Calculated properties

Calculations on Mo(110) with adsorbed C$_2$H$_2$ with rev-vdW-DF2 (remark: this method missed its lab check) yield an adsorption energy (negative values indicate binding) of -4.13 eV and a formation energy referenced to gas-phase CH$_4$ and H$_2$ of 0.37 eV.
Calculations on TiF$_4$ on Ru(0001) precovered with 0.25 ML O in hcp sites, (2×2) cell (0.99 intact molecules per nm²) with r2SCAN+rVV10 (remark: not checked against measurements; a bond of the surface opens) yield an E$_{ads}$ (negative for stable adsorption) of -1.17 eV.
Calculations on adsorbed HfCl$_4$ on a hydroxylated monoclinic HfO$_2$(-111) slab with 2.3 terminal OH, 2.3 bridging OH and 2.3 H$_2$O per square nanometre (0.76 intact molecules per nm²) with ωB97M-V//r2SCAN+rVV10 (remark: not checked against measurements; a bond of the surface opens) yield an E$_{ads}$ (negative for stable adsorption) of -3.05 eV.
Calculations on HCl adsorbed on α-cristobalite SiO2(101) with 4.9 Si-CH3 per nm² (coverage 0.61 per nm², intact) with RPBE-D3//r2SCAN+rVV10 (remark: not checked against measurements) yield an E$_{ads}$ (negative for stable adsorption) of -0.32 eV.
Calculations on SiHMe(OEt)2 adsorbed on hydroxylated α-Al2O3(0001), with 15.3 bridging OH per nm² (coverage 0.73 per nm², intact) with rev-vdW-DF2//r2SCAN+rVV10 (remark: not checked against measurements) yield an E$_{ads}$ (negative for stable adsorption) of -0.95 eV.
With rev-vdW-DF2, we obtain for SiBr$_2$* on Si-terminated Mo$_3$Si(110) (remark: this method missed its lab check; some starts fell apart, so it may be short-lived) an adsorption energy (negative values indicate binding) of -2.52 eV and an E$_{form}$ (ref. HBr(g), SiH$_4$(g), H$_2$(g)) of -2.74 eV.
With rev-vdW-DF2//r2SCAN+rVV10, we obtain for benzene adsorbed on Si(100)-(2×1), with one H on each dimer atom (0.85 intact molecules per nm²) (remark: not checked against measurements) an E$_{ads}$ (negative for stable adsorption) of -0.27 eV.
Calculations on SiH2(NHtBu)2 adsorbed on hydroxylated anatase TiO2(001), with 4.7 terminal OH per nm² (0.39 intact molecules per nm²) with r2SCAN+rVV10 (remark: not checked against measurements; the real surface's reconstruction is left out; at best metastable, as a reacted form is lower in r2SCAN+rVV10) yield an E$_{ads}$ (negative for stable adsorption) of -1.14 eV.
Calculations on BCl3 adsorbed on 4H-SiC(0001), with one OH on each top Si atom (coverage 1.02 per nm², intact) with RPBE-D3//r2SCAN+rVV10 (remark: not checked against measurements; an idealized termination) yield an E$_{ads}$ (negative for stable adsorption) of -0.32 eV.
Calculations on SiH$_3$OCH(CH$_2$N(CH$_3$)$_2$)(CH$_3$)* on Ni-terminated δ-Ni$_2$Si(100) (b < a < c setting) with r2SCAN+rVV10//rev-vdW-DF2 (remark: the same calculation in rev-vdW-DF2 missed its lab check; some starts fell apart, so it may be short-lived) yield an adsorption energy (negative values indicate binding) of -3.53 eV and a formation energy with respect to gaseous CH$_4$, NH$_3$, H$_2$O, SiH$_4$ and H$_2$ of 0.83 eV.
Calculations on the ZnEt2/W(110) adsorption system with no coadsorbates (0.88 intact molecules per nm²) with RPA@PBEsol//r2SCAN+rVV10 (remark: not checked against measurements; the RPA's k-mesh may be too coarse; at best metastable, as a reacted form is lower in r2SCAN+rVV10) yield an E$_{ads}$ (negative for stable adsorption) of -1.61 eV.
With RPBE-D3//r2SCAN+rVV10, we obtain for (2,4-dimethylpentadienyl)(ethylcyclopentadienyl)ruthenium adsorbed on β-Si3N4(0001) with 6.0 F and 6.0 NH per nm² (0.67 intact molecules per nm²) (remark: not checked against measurements) an E$_{ads}$ (negative for stable adsorption) of -0.61 eV.
With HSE06-D3//r2SCAN+rVV10, we obtain for GaMe3 adsorbed on Ge(100)-(2×1), with one H on each dimer atom (0.78 intact molecules per nm²) (remark: not checked against measurements; at best metastable, as a reacted form is lower in r2SCAN+rVV10) an E$_{ads}$ (negative for stable adsorption) of -0.64 eV.
With rev-vdW-DF2, we obtain for AsH3 adsorbed on bare Cu(111) (coverage 1.14 per nm², intact) (remark: the same calculation in r2SCAN+rVV10 missed its lab check) an E$_{ads}$ (negative for stable adsorption) of -0.57 eV.
With rev-vdW-DF2, we obtain for Rh(acac)(CO)2 adsorbed on Rh(111) precovered with 10.2 Si per nm² (1.57 nm² cell, acac: acetylacetonate) (remark: this method missed its lab check on clean surfaces) an adsorption energy (negative values indicate binding) of -2.98 eV.
With r2SCAN+rVV10, we obtain for CO2 adsorbed on a free monolayer of MoS2 (coverage 0.72 per nm², intact) (remark: not checked against measurements) an E$_{ads}$ (negative for stable adsorption) of -0.18 eV.
Calculations on HN(CH3)2 adsorbed on Si/Ti-terminated C54-TiSi2(131) (axes a < b < c) with rev-vdW-DF2 (remark: this method missed its lab check) yield an adsorption energy (negative values indicate binding) of -1.69 eV and an E$_{form}$ (ref. CH$_4$(g), NH$_3$(g), H$_2$(g)) of 0.20 eV.
With r2SCAN+rVV10//rev-vdW-DF2, we obtain for ZrI3 adsorbed on Si-terminated ZrSi2(021) (axes c < a < b) (remark: the same calculation in rev-vdW-DF2 missed its lab check) an adsorption energy (negative values indicate binding) of -3.95 eV and a formation energy, ΔE$_{form}$, using solid Zr, HI gas and H$_2$ gas as references of -6.73 eV.